First-principles data

| compound | functional | remark | atomic adsorption energy at the ascending step edge, relative to the free atom (negative if bound) [eV] |
|---|---|---|---|
| isolated Hf adatom on Pt(111) at an A step (square microfacet) | PBEsol | the same calculation in r2SCAN+rVV10 missed its lab check on metal adatoms; the adatom is metastable, as it's lower once it enters or rearranges the surface | -10.129 |
| isolated Ir adatom at the B-type step (triangular microfacet) on Au(111) | PBEsol | the same calculation in r2SCAN+rVV10 missed its lab check on metal adatoms; the adatom is metastable, as it's lower once it enters or rearranges the surface; functionals disagree on its spin | -5.466 |
| a single Ti adatom at an A step (with a square microfacet) of Os(0001) | RPBE | the same calculation in r2SCAN+rVV10 missed its lab check on metal adatoms | -6.645 |
| single Ta adatom at a close-packed step of fcc Co(100) | r2SCAN+rVV10 | this method missed its lab check on metal adatoms; the adatom is metastable, as it's lower once it enters or rearranges the surface | -7.071 |
| a single Zn adatom at a B step (with a triangular microfacet) of Rh(111) | r2SCAN+rVV10 | this method missed its lab check on metal adatoms; the slab's magnetism may be an artefact | -2.808 |